Simulation summary

| Compound | Space group | System | Functional | Remark | Surface energy γ [J/m^2] |
|---|---|---|---|---|---|
| Nb3Ag(001) surface | C2/m, no. 12 | - | r2SCAN | - | 0.86 |
| TlInTeO6(110) surface | P-42_1m, no. 113 | - | r²SCAN+rVV10 | - | 1.25 |
| BiPt2P7F24 | R3m | (11-20) surface | r²SCAN+rVV10 | - | 0.10 |
| Ca3Th3F16(10-11) surface | P321, no. 150 | - | r²SCAN+rVV10 | perhaps lowered by a distortion | 0.86 |